First-principles data

Within DFT (PBEsol), Ga<sub>4</sub>InPAs<sub>4</sub> (Imm2) (remark: without LO-TO splitting) is found to have a top zone-centre optical mode of 341 cm⁻¹.

Within HSEsol, intermetallic Zr<sub>2</sub>VAl<sub>3</sub> (R-3m) is found to have a DOS within ~0.4 eV of E<sub>F</sub> of 0.616 states/eV per atom.

Cd<sub>2</sub>Cu<sub>2</sub>Cs<sub>2</sub>SeS<sub>3</sub> (Cm) was studied in DFT (PBEsol) (remark: doubtful: the cell and its end members may not have kept one structure), where its CsCuCdSe<sub>2</sub>–CsCuCdS<sub>2</sub> mixing energy (Cmme endmembers as reference) equals 1.428 meV atom⁻¹.

Within HSE06 hybrid DFT, intermetallic NbRhNi (Amm2) is found to have a heat of formation of -0.43 eV per atom.

SnCu<sub>2</sub>Pd<sub>6</sub>Sr<sub>4</sub>Sb<sub>7</sub> (Cm) (mid pair) was studied in DFT (PBEsol) (remark: doubtful: the cells may differ in a second way, such as a distortion that only some of them made, so their differences needn't come from the stated change), where its pair binding energy (negative = bound) equals -0.370 eV.

Mo substituting for Ru in Sc3Ru2Co (C2/m) (1 in 8) was studied in DFT (PBEsol), where its DOS within ~0.4 eV of E<sub>F</sub> equals 0.728 states/eV per atom.

Within SevenNet-l3i5 (machine-learned potential), barium indium oxide (Ba<sub>2</sub>InO<sub>4</sub>) (I4/mmm) (remark: without LO-TO splitting) is found to have a top zone-centre optical mode of 530 cm⁻¹.

Within N12, a (010)-oriented surface of scandium sulfide (Sc<sub>2</sub>S<sub>3</sub>) (C2/c) (5.4 Å thick) is found to have a calculated band-gap energy of 1.85 eV. When bulk Sc2S3 (Fddd) is measured, the band gap is 2.8 eV.

Within DFT (PBEsol), intermetallic RhPd<sub>4</sub>Ni<sub>4</sub> (I4/mmm) is found to have a softest optical mode frequency at q = 0 (negative if unstable) of 105.8 cm⁻¹.

Within mBEEF, a (001)-oriented surface of intermetallic Ru<sub>5</sub>Pt<sub>4</sub> (I4/mmm) (7.6 Å thick) (remark: doubtful) is found to have a DOS within ~0.2 eV of E<sub>F</sub> of 1.105 states/eV per atom.

Within SOGGA, titanium-site molybdenum in hafnium titanium indium nitride (Hf<sub>2</sub>TiInN) (P4/mmm) (1 of 6 replaced) is found to have a substitutional energy of 1.17 eV.

Within HSE06 hybrid DFT, the (110) surface of Ga7Al3 (C2/m) (11.5 Å film) is found to have a WF of 4.24 eV.

hafnium germanide (HfGe) (Fm-3m) was studied in r2SCAN meta-GGA, where its length of lattice vector a equals 5.407 Å, its ρ equals 10.55 g/cc, its mean distance to the closest neighbouring atom equals 2.703 Å and its average distance between Ge and its 6 nearest neighbours equals 2.703 Å.

Within DFT (PBEsol), holmium platinum silicide (HoPtSi) (Pnma) is found to have a heat of formation of -1.20 eV per atom.

Strontium-site scandium (14-fold site) in intermetallic Ba<sub>2</sub>Sr<sub>3</sub>InGa<sub>5</sub> (P-6m2) (1 of 12 replaced) was studied in r2SCAN meta-GGA, where its DOS within ~0.4 eV of E<sub>F</sub> equals 0.562 states/eV per atom.

A (100)-oriented surface of intermetallic Co<sub>3</sub>Pd (I4/mmm) (7.2 Å thick) was studied in HISS (remark: doubtful: the run may have ended in a false, metastable or unconverged electronic or spin state), where its net magnetization equals 1.53 μB per atom.

A neutral Ca vacancy (next to 12 Al, 3 Ca and 1 Y) in Ca3YAl8 (P3m1) (36-atom cell) was studied in r2SCAN meta-GGA, where its DOS within ~0.4 eV of E<sub>F</sub> equals 0.482 states/eV per atom.

Within N12, a neutral palladium-site vacancy in barium platinum palladium bromide (Ba<sub>4</sub>PtPdBr<sub>2</sub>) (P2/m) (32-atom supercell) is found to have a DOS within ~0.4 eV of E<sub>F</sub> of 0.557 states/eV per atom.

Within HISS, the (010) surface of Rb2LiVS4 (Fddd) (9.8 Å film) is found to have an electron affinity χ of 3.67 eV.

KTeOF<sub>3</sub> (P2<sub>1</sub>) was studied in HSE06 hybrid DFT, where its calculated width of the largest electronic gap close to E<sub>F</sub> equals 5.990 eV and its calculated highest occupied to lowest unoccupied eigenvalue gap equals 5.990 eV.

Within DFT (PBEsol), a (11-20)-oriented surface of intermetallic BaNiSn<sub>2</sub> (R-3m) (8.7 Å thick) (remark: doubtful) is found to have a DOS within ~0.2 eV of E<sub>F</sub> of 0.659 states/eV per atom.

Within PET-OMAD-S (machine-learned potential), neutral germanium on the silicon site (site 4 of 4) in Ge<sub>7</sub>Si<sub>4</sub>C (Cm) (36-atom supercell, referenced to the pure elements) is found to have a ΔE<sub>f</sub> of 0.00 eV.

intermetallic Rh<sub>4</sub>Cu<sub>5</sub> (I4/mmm) was studied in DFT (PBEsol), where its volume equals 12.5 A^3/atom.

Within N12, In3Al2Ga2P2As5 (Cm) is found to have a compression modulus of 68 GPa.

Within HISS, a (100)-oriented surface of Ba<sub>5</sub>SSe<sub>4</sub> (Immm) (4.6 Å thick) (remark: doubtful: it includes the strain energy of another functional's geometry) is found to have a surface energy σ of 0.49 J m-2.

Niobium-site lanthanum in beta-Nb<sub>2</sub>C (1 of 18 replaced) was studied in DFT (PBEsol), where its substitutional energy equals 3.45 eV.

Within HISS, the (10-10) surface of Sr2YS3 (P-3m1) (10.5 Å film) is found to have a DOS within ~0.2 eV of E<sub>F</sub> of 0.307 states/eV per atom.

Within HSE12s, the (010) surface of In3GaNAs3 (Cm) (4.0 Å film) is found to have an electron affinity χ of 3.47 eV.

Within r2SCAN meta-GGA, lanthanum-site hafnium in strontium lanthanum oxide (SrLa<sub>2</sub>O<sub>4</sub>) (Fd-3m) (1 of 8 replaced) (remark: doubtful) is found to have a substitutional energy of 0.79 eV.

A (110)-oriented surface of tin bismuth telluride (Sn<sub>4</sub>BiTe<sub>5</sub>) (I4/m) (14.1 Å thick) was studied in DFT-LDA, where its WF equals 3.98 eV.

Within r²SCAN+rVV10, a neutral bismuth-site vacancy in bismuth iron aluminum oxide (Bi<sub>2</sub>FeAlO<sub>6</sub>) (R-3) (40-atom supercell) (remark: not the ground state) is found to have a net μ<sub>spin</sub> per cell of 17 Bohr magnetons and a largest local spin magnetic moment μ<sub>spin</sub> of 3.857 Bohr magnetons.

intermetallic Ru<sub>5</sub>Ir (P-62m) was studied in PET-OMat-S (machine-learned potential), where its compression modulus equals 309 GPa.